Formula	Space group	Method	Remark	Energy of mixing ΔE_mix (reference states: LiCl and NaCl, both in space group P63/mmc) [meV atom⁻¹]
NaLi3Cl4	Imm2	r²SCAN	doubtful: the cell and its end members may not have kept one structure	19.87